Simulation summary

compound, space group, method, result
C10H19NO, P21, r2SCAN+rVV10 shifted to the HSE06 gap, static refractive index n(0) 1.60; high-frequency dielectric constant 2.57; index of refraction n for 589 nm light 1.62; long-wavelength Δn 0.057; birefringence Δn at 589 nm 0.061; Abbe value 64
Cu2MnSiS4, Pmn21, r2SCAN shifted to the HSE06 gap, static refractive index n(0) 2.47; high-frequency dielectric constant 6.11; index of refraction n for 589 nm light 2.61; long-wavelength Δn 0.066; birefringence Δn at 589 nm 0.085; Abbe value 13
Cs3Rb3Zn2O5, Cm, r2SCAN shifted to the HSE06 gap, static refractive index n(0) 1.80; high-frequency dielectric constant 3.22; index of refraction n for 589 nm light 1.85; long-wavelength Δn 0.062; birefringence Δn at 589 nm 0.086; Abbe value 17
CsAuI2, C2/m, r2SCAN+rVV10 shifted to the HSE06 gap, static refractive index n(0) 2.00; high-frequency dielectric constant 4.01; index of refraction n for 589 nm light 2.07; long-wavelength Δn 0.317; birefringence Δn at 589 nm 0.360; Abbe value 20
PbBi6PtI12, R-3, r2SCAN+rVV10 shifted to the HSE06 gap, static refractive index n(0) 2.90; high-frequency dielectric constant 8.39; index of refraction n for 589 nm light 3.69; long-wavelength Δn 0.045; birefringence Δn at 589 nm 0.263; absorption threshold for vertical transitions at α = 1 μm⁻¹ 2.10 eV
CaThCl6, R-3, r2SCAN+rVV10 shifted to the HSE06 gap, static refractive index n(0) 1.74; high-frequency dielectric constant 3.02; index of refraction n for 589 nm light 1.76; long-wavelength Δn 0.001; birefringence Δn at 589 nm 0.001; Abbe value 43
CsCeAgS3, Cmcm, r2SCAN+rVV10 shifted to the HSE06 gap, static refractive index n(0) 2.45; high-frequency dielectric constant 6.00; index of refraction n for 589 nm light 3.01; long-wavelength Δn 0.340; birefringence Δn at 589 nm 0.953; absorption threshold for vertical transitions at α = 1 μm⁻¹ 2.07 eV
CsPdI2Br6, C2, r2SCAN+rVV10 shifted to the HSE06 gap, static refractive index n(0) 2.32; high-frequency dielectric constant 5.37; index of refraction n for 589 nm light 2.53; long-wavelength Δn 0.506; birefringence Δn at 589 nm 0.732; absorption threshold for vertical transitions at α = 1 μm⁻¹ 1.34 eV
BaNpO4(OH)·H2O, P-1, r2SCAN shifted to the HSE06 gap + SOC, static refractive index n(0) 1.84; high-frequency dielectric constant 3.39; index of refraction n for 589 nm light 1.88; long-wavelength Δn 0.209; birefringence Δn at 589 nm 0.224; Abbe value 27
InNb2F11, Ibam, r2SCAN shifted to the HSE06 gap, static refractive index n(0) 1.64; high-frequency dielectric constant 2.68; index of refraction n for 589 nm light 1.68; long-wavelength Δn 0.068; birefringence Δn at 589 nm 0.089; Abbe value 16
Na3Tl3CoF8, R-3m, r2SCAN+U shifted to the HSE06 gap, static refractive index n(0) 1.81; high-frequency dielectric constant 3.26; index of refraction n for 589 nm light 1.89; long-wavelength Δn 0.135; birefringence Δn at 589 nm 0.201; absorption threshold for vertical transitions at α = 1 μm⁻¹ 3.24 eV
Ba2Mn2O5, Pbam, r2SCAN+U shifted to the HSE06 gap, static refractive index n(0) 2.23; high-frequency dielectric constant 4.97; index of refraction n for 589 nm light 2.37; long-wavelength Δn 0.005; birefringence Δn at 589 nm 0.045; Abbe value 9.6
Ag2MoO2F4, C2/m, r2SCAN+rVV10 shifted to the HSE06 gap, static refractive index n(0) 2.11; high-frequency dielectric constant 4.46; index of refraction n for 589 nm light 2.25; long-wavelength Δn 0.639; birefringence Δn at 589 nm 0.765; absorption threshold for vertical transitions at α = 1 μm⁻¹ 2.52 eV
K4PaTa3O12, Im-3m, r2SCAN shifted to the HSE06 gap, static refractive index n(0) 2.06; high-frequency dielectric constant 4.25; index of refraction n for 589 nm light 2.12; Abbe value 25; absorption threshold for vertical transitions at α = 1 μm⁻¹ 4.41 eV; calculated absorption onset relative to the band gap 0.27 eV
Ba3PbSn2O9, P-3m1, r2SCAN shifted to the HSE06 gap, static refractive index n(0) 2.13; high-frequency dielectric constant 4.55; index of refraction n for 589 nm light 2.28; long-wavelength Δn 0.005; birefringence Δn at 589 nm 0.003; absorption threshold for vertical transitions at α = 1 μm⁻¹ 1.81 eV
PbYCuSe2S, Cmcm, r2SCAN shifted to the HSE06 gap + SOC, static refractive index n(0) 3.09; high-frequency dielectric constant 9.56; index of refraction n for 589 nm light 3.74; long-wavelength Δn 0.096; birefringence Δn at 589 nm 0.226; absorption threshold for vertical transitions at α = 1 μm⁻¹ 2.23 eV